Computed values

formula  system  theory  remark  result
Ru(CH3CH(CH2)CH3)F4 on Al/Ru-terminated RuAl(110)  -  rev-vdW-DF2  some starts fell apart, so it may be short-lived  shortest bond from adsorbate Ru to surface Ru 2.41 angstrom; shortest Ru–Al bond length between adsorbate and surface 3.13 angstrom; shortest F–Al bond length between adsorbate and surface 1.82 angstrom; d_Ru–C of the adsorbed species 2.08 angstrom; longest intra-adsorbate C-C bond length 1.53 angstrom; longest Ru–F bond in the adsorbed species 2.16 angstrom
Ru(CH2CHCHCH2)(PhEt) adsorbed on Ru(10-15) precovered with 5.9 CO per nm²  1.69 nm² cell, PhEt: ethylbenzene  rev-vdW-DF2  an adsorbed state may be short-lived  shortest bond from adsorbate Ru to surface Ru 2.65 angstrom; shortest C–Ru bond length between adsorbate and surface 2.13 angstrom; shortest H–Ru bond length between adsorbate and surface 1.96 angstrom; longest intra-adsorbate C-C bond length 1.54 angstrom; longest Ru–C bond in the adsorbed species 2.51 angstrom; d_C–H of the adsorbed species 1.14 angstrom